Q: What does HSE06 on r2SCAN geometries give for an O atom (bonded to 2 In and 1 Ga; to 3 In and 1 Ga without the defect; 2.63 Å from the defect) at an O vacancy (charge +2; the missing O was bonded to 2 In, 1 Ga and 1 Zn; nearest metals Zn at 2.3 Å, Ga at 2.3 Å, In at 2.4 Å, In at 2.4 Å and Zn at 3.7 Å) in a-InGaZnO$_{4}$ cooled at a rate of 3 × 10¹² K/s (remark: such values missed their lab check; a learned potential made the glass)?
A: The C_Q(¹⁷O) is 3.65 MHz.

Q: What does LAK on r2SCAN geometries give for an O atom (bonded to 2 In and 1 Ga; 3.81 Å from the defect) at interstitial H (charge -1; as a hydroxyl; nearest metals In at 2.8 Å, In at 2.9 Å, Ga at 2.9 Å, In at 3.0 Å and In at 3.1 Å) in a-InGaO (In:Ga = 2:1) (remark: such values missed their lab check; a learned potential made the glass; metals trap two of the electrons, and in HSE06 such forms are almost never as stable as charge +1; includes a lasting rearrangement of the glass)?
A: The C_Q(¹⁷O) is 3.78 MHz.

Q: What does r²SCAN give for an O atom (bonded to 2 In and 1 Ga; 3.44 Å from the defect) at an O vacancy (charge 0; the missing O was bonded to 1 In, 1 Ga and 1 Zn; nearest metals In at 1.8 Å, Ga at 2.5 Å, Zn at 2.6 Å, Zn at 2.7 Å and In at 3.3 Å) in amorphous In-Ga-Zn oxide (In:Ga:Zn = 3:2:1) (remark: such values missed their lab check; a learned potential made the glass; it may ionize in a larger cell)?
A: The C_Q(¹⁷O) is 5.62 MHz and the EFG asymmetry parameter η is 0.48.

Task: estimate the HSE06 on r2SCAN geometries result for an O atom (bonded to 3 In and 1 Zn at 2.04 to 2.27 Å) in amorphous 5:1:3 indium-gallium-zinc oxide (sample 6, generated by quenching, no defect introduced) (remark: such values missed their lab check; a learned potential made the glass).
Answer: C_Q(¹⁷O) 1.95 MHz

Task: estimate the HSE06 on r2SCAN geometries result for an O atom (bonded to 3 In; 2.69 Å from the defect) at interstitial H (charge -1; as H on metal; nearest metals In at 1.7 Å, In at 2.0 Å, In at 3.0 Å, In at 3.3 Å and In at 3.4 Å) in a-InGaO (In:Ga = 3:1) (remark: such values missed their lab check; a learned potential made the glass; usually not the lowest form at this charge).
Answer: C_Q(¹⁷O) 5.17 MHz

Q: What does HSE06 on r2SCAN geometries give for an O atom (bonded to 4 In; 3.10 Å from the defect) at an O vacancy holding one H (charge -1; as H on metal; the missing O was bonded to 3 In; nearest metals In at 2.1 Å, In at 2.2 Å, In at 2.3 Å, Zn at 3.1 Å and Zn at 3.2 Å) in a-InZnO (In:Zn = 1:1) (remark: such values missed their lab check; a learned potential made the glass; it may ionize in a larger cell; metals trap two of the electrons, and in HSE06 such forms are almost never as stable as charge +1)?
A: The C_Q(¹⁷O) is -4.36 MHz.

Q: What does HSE06 on r2SCAN geometries give for an O atom (bonded to 3 Ga; 3.03 Å from the defect) at interstitial H (charge -1; as a hydroxyl; nearest metals Zn at 2.5 Å, Ga at 2.5 Å, Ga at 2.6 Å, Ga at 2.6 Å and Ga at 2.8 Å) in amorphous Ga-Zn oxide (Ga:Zn = 5:1) (remark: such values missed their lab check; a learned potential made the glass; metals trap two of the electrons)?
A: The C_Q(¹⁷O) is 4.98 MHz.

Q: What does r²SCAN give for an O atom (bonded to 1 In and 2 Ga; 2.45 Å from the defect) at interstitial H (charge -1; as H on metal; nearest metals Ga at 1.6 Å, Ga at 2.0 Å, Ga at 2.9 Å, Ga at 3.0 Å and In at 3.1 Å) in a-InGaO (In:Ga = 1:2) (remark: such values missed their lab check; a learned potential made the glass; usually not the lowest form at this charge)?
A: The C_Q(¹⁷O) is 4.96 MHz and the EFG asymmetry parameter η is 0.17.

Task: estimate the r²SCAN result for an O atom (of a hydroxyl; neighbours In at 2.15 Å (which has 5 O), In at 2.17 Å (5 O), In at 2.52 Å (6 O); H at 0.989 Å; 0.99 Å from the defect) at an O vacancy holding two H (charge +2; as one H on metal and a hydroxyl; the missing O was bonded to 4 In; nearest metals In at 2.0 Å, In at 2.3 Å, In at 2.4 Å, In at 2.9 Å and In at 4.0 Å) in amorphous-phase In$_{2}$O$_{3}$ (remark: such values missed their lab check; a learned potential made the glass; the sign means little, as η is near 1).
Answer: C_Q(¹⁷O) 4.62 MHz and EFG asymmetry parameter η 0.79

Task: estimate the HSE06 on r2SCAN geometries result for an O atom (bonded to 1 In and 3 Zn; 2.76 Å from the defect) at an O vacancy holding one H (charge -1; as H on metal; the missing O was bonded to 1 Ga and 3 Zn; nearest metals Zn at 1.9 Å, Zn at 2.0 Å, Ga at 2.1 Å, Zn at 2.7 Å and Ga at 2.8 Å) in amorphous 1:3:6 indium-gallium-zinc oxide (remark: such values missed their lab check; a learned potential made the glass; metals trap two of the electrons, and in HSE06 such forms are almost never as stable as charge +1).
Answer: C_Q(¹⁷O) -0.99 MHz

Q: What does HSE06 on r2SCAN geometries give for an O atom (bonded to 1 In and 2 Ga at 1.85 to 2.09 Å) in a-InGaO (In:Ga = 1:5) (sample 6, generated by quenching, no defect introduced) (remark: such values missed their lab check; a learned potential made the glass)?
A: The C_Q(¹⁷O) is 6.10 MHz.

Q: What does HSE06 on r2SCAN geometries give for an O atom (bonded to 1 In and 2 Zn; 3.84 Å from the defect) at an O vacancy (charge 0; the missing O was bonded to 1 In and 2 Zn; nearest metals Zn at 1.9 Å, Zn at 2.0 Å, Ga at 2.7 Å, In at 2.7 Å and Zn at 3.5 Å) in amorphous 1:1:2 indium-gallium-zinc oxide (remark: such values missed their lab check; a learned potential made the glass)?
A: The C_Q(¹⁷O) is 4.90 MHz.

Task: estimate the LAK on r2SCAN geometries result for an O atom (bonded to 2 In and 2 Zn; 3.65 Å from the defect) at interstitial H (charge -1; as H on metal; nearest metals Zn at 1.7 Å, Zn at 1.8 Å, In at 2.9 Å, Zn at 3.0 Å and Zn at 3.2 Å) in a-InZnO (In:Zn = 1:2) (remark: such values missed their lab check; a learned potential made the glass; usually not the lowest form at this charge).
Answer: C_Q(¹⁷O) 1.61 MHz

Task: estimate the LAK on r2SCAN geometries result for an O atom (bonded to 3 Ga; 3.04 Å from the defect) at an O vacancy (charge 0; the missing O was bonded to 3 Ga; nearest metals Ga at 1.4 Å, Ga at 1.5 Å, Ga at 2.3 Å, Ga at 3.3 Å and Ga at 3.3 Å) in amorphous-phase Ga$_{2}$O$_{3}$ (remark: such values missed their lab check; a learned potential made the glass).
Answer: C_Q(¹⁷O) 5.18 MHz

Q: What does HSE06 on r2SCAN geometries give for an O atom (bonded to 3 Ga; to 3 Ga and 1 Zn without the defect; 3.69 Å from the defect) at interstitial H (charge -1; as H on metal; nearest metals Ga at 1.9 Å, In at 1.9 Å, Ga at 3.0 Å, Ga at 3.2 Å and Ga at 3.3 Å) in amorphous 2:3:1 indium-gallium-zinc oxide (remark: such values missed their lab check; a learned potential made the glass; usually not the lowest form at this charge)?
A: The C_Q(¹⁷O) is 4.66 MHz.

Task: estimate the HSE06 on r2SCAN geometries result for an O atom (bonded to 4 Zn; 2.82 Å from the defect) at interstitial H (charge -1; as H on metal; nearest metals Zn at 1.6 Å, Zn at 1.8 Å, Zn at 3.0 Å, Zn at 3.0 Å and Zn at 3.2 Å) in a-GaZnO (Ga:Zn = 1:5) (remark: such values missed their lab check; a learned potential made the glass; usually not the lowest form at this charge).
Answer: C_Q(¹⁷O) -3.15 MHz

Task: estimate the HSE06 on r2SCAN geometries result for an O atom (bonded to 2 In, 1 Ga and 1 Zn; 3.82 Å from the defect) at interstitial H (charge +1; as a hydroxyl; nearest metals Zn at 2.4 Å, In at 2.7 Å, In at 2.7 Å, Zn at 2.9 Å and Zn at 3.0 Å) in amorphous 2:1:3 indium-gallium-zinc oxide (remark: such values missed their lab check; a learned potential made the glass; the sign means little, as η is near 1).
Answer: C_Q(¹⁷O) 2.24 MHz

Q: What does HSE06 on r2SCAN geometries give for an O atom (bonded to 4 Zn at 1.99 to 2.03 Å) in a-InZnO (In:Zn = 1:5) (sample 3, generated by quenching, no defect introduced) (remark: such values missed their lab check; a learned potential made the glass)?
A: The C_Q(¹⁷O) is 2.48 MHz.

Q: What does LAK on r2SCAN geometries give for an O atom (bonded to 4 In; 3.85 Å from the defect) at an O vacancy (charge 0; the missing O was bonded to 2 In and 2 Zn; nearest metals In at 1.6 Å, Zn at 1.9 Å, In at 2.2 Å, Zn at 2.7 Å and In at 3.8 Å) in a-InZnO (In:Zn = 5:1) (remark: such values missed their lab check; a learned potential made the glass; it may ionize in a larger cell)?
A: The C_Q(¹⁷O) is 2.11 MHz.

Task: estimate the HSE06 on r2SCAN geometries result for an O atom (bonded to 3 In; 2.73 Å from the defect) at an O vacancy (charge +2; the missing O was bonded to 2 In and 1 Zn; nearest metals In at 2.4 Å, Zn at 2.5 Å, In at 2.6 Å, In at 3.3 Å and In at 3.6 Å) in amorphous In-Ga-Zn oxide (In:Ga:Zn = 10:1:1) (remark: such values missed their lab check; a learned potential made the glass; the structure isn't a minimum in HSE06; includes a lasting rearrangement of the glass).
Answer: C_Q(¹⁷O) 5.50 MHz

Q: What does HSE06 on r2SCAN geometries give for an O atom (bonded to 2 In and 2 Zn; 3.71 Å from the defect) at an O vacancy (charge 0; the missing O was bonded to 2 In and 1 Ga; nearest metals In at 1.6 Å, Ga at 1.7 Å, In at 2.4 Å, Zn at 3.3 Å and In at 3.6 Å) in amorphous 5:1:6 indium-gallium-zinc oxide (remark: such values missed their lab check; a learned potential made the glass; it may ionize in a larger cell)?
A: The C_Q(¹⁷O) is 4.69 MHz.

Task: estimate the r²SCAN result for an O atom (bonded to 3 In and 1 Zn; to 4 In and 1 Zn without the defect; 3.67 Å from the defect) at interstitial H (charge +1; as a hydroxyl; nearest metals Ga at 2.3 Å, In at 2.7 Å, In at 2.7 Å, In at 2.9 Å and In at 2.9 Å) in amorphous 3:1:2 indium-gallium-zinc oxide (remark: such values missed their lab check; a learned potential made the glass; includes a lasting rearrangement of the glass).
Answer: C_Q(¹⁷O) 2.51 MHz and EFG asymmetry parameter η 0.47

Task: estimate the HSE06 on r2SCAN geometries result for an O atom (bonded to 1 In, 1 Ga and 2 Zn at 1.92 to 2.15 Å) in amorphous 1:2:1 indium-gallium-zinc oxide (sample 6, generated by quenching, no defect introduced) (remark: such values missed their lab check; a learned potential made the glass; the sign means little, as η is near 1).
Answer: C_Q(¹⁷O) 2.99 MHz

Task: estimate the r²SCAN result for an O atom (bonded to 2 Ga and 1 Zn; 2.87 Å from the defect) at interstitial H (charge -1; as H on metal; nearest metals Ga at 1.5 Å, Ga at 3.3 Å, Zn at 3.3 Å, Ga at 3.3 Å and Ga at 3.4 Å) in a-GaZnO (Ga:Zn = 2:1) (remark: such values missed their lab check; a learned potential made the glass; usually not the lowest form at this charge; includes a lasting rearrangement of the glass).
Answer: C_Q(¹⁷O) 5.35 MHz and EFG asymmetry parameter η 0.67

Q: What does LAK on r2SCAN geometries give for an O atom (bonded to 3 In and 2 Zn; to 2 In and 2 Zn without the defect; 3.27 Å from the defect) at an O vacancy (charge +2; the missing O was bonded to 2 In and 1 Zn; nearest metals In at 2.1 Å, Zn at 2.4 Å, In at 3.0 Å, Zn at 3.0 Å and In at 3.2 Å) in a-InZnO (In:Zn = 2:1) (remark: such values missed their lab check; a learned potential made the glass; includes a lasting rearrangement of the glass)?
A: The C_Q(¹⁷O) is 1.52 MHz.

Q: What does LAK on r2SCAN geometries give for an O atom (bonded to 2 In and 1 Ga; 2.91 Å from the defect) at interstitial H (charge -1; as H on metal; nearest metals Ga at 1.5 Å, Ga at 2.6 Å, Ga at 2.6 Å, In at 2.9 Å and Zn at 3.2 Å) in amorphous 1:4:1 indium-gallium-zinc oxide (remark: such values missed their lab check; a learned potential made the glass; usually not the lowest form at this charge; includes a lasting rearrangement of the glass)?
A: The C_Q(¹⁷O) is 5.01 MHz.

Task: estimate the LAK on r2SCAN geometries result for an O atom (bonded to 2 In and 1 Ga; 3.31 Å from the defect) at an O vacancy (charge 0; the missing O was bonded to 1 In and 2 Ga; nearest metals Ga at 1.4 Å, In at 1.9 Å, Ga at 2.2 Å, In at 3.6 Å and Ga at 3.7 Å) in a-InGaO (In:Ga = 1:1) (remark: such values missed their lab check; a learned potential made the glass).
Answer: C_Q(¹⁷O) 4.89 MHz

Q: What does HSE06 on r2SCAN geometries give for an O atom (bonded to 2 In and 2 Zn at 1.94 to 2.15 Å) in amorphous 2:1:2 indium-gallium-zinc oxide (sample 5, generated by quenching, no defect introduced) (remark: such values missed their lab check; a learned potential made the glass)?
A: The C_Q(¹⁷O) is -1.60 MHz.

Q: What does HSE06 on r2SCAN geometries give for an O atom (bonded to 1 Ga and 3 Zn; to 1 Ga and 2 Zn without the defect; 2.96 Å from the defect) at interstitial H (charge -1; as H on metal; nearest metals Zn at 1.6 Å, Zn at 1.7 Å, Zn at 2.9 Å, Zn at 3.1 Å and Ga at 3.2 Å) in amorphous Ga-Zn oxide (Ga:Zn = 1:2) (remark: such values missed their lab check; a learned potential made the glass; usually not the lowest form at this charge)?
A: The C_Q(¹⁷O) is -4.03 MHz.

Q: What does HSE06 on r2SCAN geometries give for an O atom (bonded to 2 In and 1 Ga; 2.49 Å from the defect) at interstitial H (charge -1; as H on metal; nearest metals Zn at 1.6 Å, Ga at 1.8 Å, In at 3.1 Å, In at 3.3 Å and In at 3.3 Å) in amorphous 3:1:1 indium-gallium-zinc oxide (remark: such values missed their lab check; a learned potential made the glass; usually not the lowest form at this charge)?
A: The C_Q(¹⁷O) is 6.41 MHz.